First-principles data

Ge(100)-2×1 saturated with one OH and one H per dimer (OH groups aligned on one side of the row), band of the Ge-O stretch of OH bonded to Ge (4 modes per cell) at the reacting site before the step O-H* + SiMe3(NMe2) → O-SiMe3* + HNMe2, lateral cell size 1.3 nm² / rev-vdW-DF2 (remark: not checked against measurements) / infrared intensity (per cell, field normal to the surface): 90 km/mol